First-principles data

GaAlAs2(11-20) (P3m1), d_slab = 8.0 Å
functional: WC
electron affinity: 3.83 eV

SiGe (Ama2), neutral Ge vacancy (next to 1 Ge and 3 Si), simulation box of 32 atoms
functional: AM05
remark: doubtful: a label or description may not fit the structure that was computed
calculated gap between filled and empty levels: 0.000 eV

monoclinic InGaO3(1 0 0), d_slab = 12.9 Å
functional: SevenNet-0 (machine-learned potential)
surface energy: 0.37 J/m2

MgZnO2 (R-3m), neutral Zn vacancy, 28-atom cell
functional: PBEsol+D3(BJ)
net spin moment of the cell: 1.947 μB
largest spin moment on one atom: 0.168 μB

Fe3CoIr3In (Pmmm)
functional: DFT (PBEsol)
volume: 13.5 Å³/atom

Mg2ZnO3(0 1 0) (C2/m), d_slab = 9.1 Å
functional: PBE+D3(BJ)
ionization energy: 5.30 eV

cadmium germanium arsenide (Amm2), In incorporated on the Ge sublattice (site 2 of 2), substitution level 1/8
functional: DFT (r2SCAN)
density of states within about 0.4 eV of the Fermi level: 0.266 states/eV per atom

niobium nitride(1 1 0) (I41md), d_slab = 5.1 Å
functional: DFT (PBE)
remark: doubtful: it includes the strain energy of another functional's geometry
surface energy: 2.76 J/m2

Al5P4As(1 0 0) (I-4), d_slab = 17.4 Å
functional: HSE06@PBE
calculated smallest direct gap: 1.695 eV

1T-HfSe2 (P-3m1), sheet, 1 layer
functional: PET-OMat-S+D3(BJ) (machine-learned potential)
cleavage energy: 0.42 J/m2

In5GaP6 (P31m)
functional: DFT (PBE)
Vickers hardness (empirical estimate): 5.028 GPa
longitudinal speed of sound in a polycrystal: 4.847 km/s
transverse speed of sound in a polycrystal: 2.715 km/s
elastic Debye temperature: 306.0 K

Hf2TiCN2 (P3m1), B substituting for C, 1 in 4
functional: DFT (PBEsol)
density of states within about 0.4 eV of the Fermi level: 0.281 states/eV per atom

L12 MgAg3
functional: DFT (PBEsol)
formation energy: -0.17 eV/atom

sodium nitrate (C2/c), P incorporated on the N sublattice, substitution level 1/6
functional: DFT (PBEsol)
lattice constant a: 8.956 Å
lattice constant b: 5.166 Å
lattice constant c: 6.218 Å
mean distance from the doped site to its 3 nearest neighbours: 1.489 Å
change in volume per atom: 1.867 %

MgCdZn2O4 (Amm2)
functional: PBE+D3(BJ)
calculated band gap: 0.74 eV

α-cadmium sulphate (Pmn21)
functional: DFT (PBE)
calculated band gap: 3.10 eV